According to r2SCAN+rVV10, the reaction W-O + H2 → W-H + H-O of one molecule with one W-O bond in amorphous WO3 (at one 2.02 Å bond picked as typical, with the attacked W bonded to 5 O, and the leaving O to 2 W at an angle of 170° to the bond, with the molecule beside it, before it reacts) (remark: a learned potential made the glass; its cells are open ones, with large voids) has a Bader charge on the attacked W atom of 2.90 e, a Bader charge q(O) of the leaving atom of -1.07 e, a net Bader charge on the reacting molecule's attacking H of 0.01 e and a partial charge (Bader) on the transferred H of 0.00 e.